Task: estimate the a learned potential result for a-Si₀.₆Mg₀.₃₄Ti₀.₀₆O₁.₀₅N₀.₄₁.
Answer: density 2.754 g/cm³, number density 80.70 atoms/nm³ and mean coordination of the cations 4.325

Task: estimate the r2SCAN+rVV10 result for amorphous Ge11Se45Te44 (remark: a learned potential made the glass).
Answer: density 5.010 g/cm³, Young's modulus 17.2 GPa, mean coordination 2.31, mean bond length 2.564 Å and formation energy 0.000519 eV/atom

Q: What does a learned potential give for a-Ge₇As₂₇Te₆₆ (at.%)?
A: The density is 5.411 g/cm³, the number density is 29.75 atoms/nm³ and the mean coordination is 2.589.

Task: estimate the r²SCAN result for a-Fe₂₉Co₂₈B₂₆P₁₇ (at.%) (remark: a learned potential made the glass).
Answer: density 6.883 g/cm³, mean coordination 10.9, mean bond length 2.352 Å and formation energy -0.0925 eV/atom